DFT results

Hf₃ScN₄ in Pm3̄m, No. 221 | PBEsol | incompressibility: 270 GPa
PdAs2 in Pnnm | r2SCAN | incompressibility: 118 GPa
cubic ruthenium diselenide | r2SCAN | incompressibility: 149 GPa
MnGe15Te8Se8 in P1 | r2SCAN | incompressibility: 30 GPa
Pb₆O₁₀B₃Br in Pbcm, No. 57 | r2SCAN+rVV10 | incompressibility: 38 GPa
double perovskite barium zinc tungstate | r2SCAN+rVV10 | incompressibility: 149 GPa
Cu3Au-type Pt₃Mg | PBEsol | incompressibility: 212 GPa
Ni₆Zr₂Si in C2/m, No. 12 | r2SCAN | incompressibility: 199 GPa
MoTaCa₂O₆ in P2₁/m, No. 11 | r2SCAN+U | incompressibility: 172 GPa
TiGeSb in P4/nmm, No. 129 | r2SCAN+rVV10 | incompressibility: 111 GPa
orthorhombic MnSb₂S₄ | r2SCAN+rVV10 | incompressibility: 38 GPa
Mo₂ScO₆ in P2₁/c, No. 14 | r2SCAN | incompressibility: 222 GPa
TlPd₅Se in P4/mmm, No. 123 | r2SCAN | incompressibility: 140 GPa
ZnMg₄S₅ in I4̄, No. 82 | r2SCAN | incompressibility: 63 GPa
Pd7B3 in P63mc | r2SCAN | incompressibility: 188 GPa
TaCu₃Te₂S₂ in Cmm2, No. 35 | r2SCAN | incompressibility: 39 GPa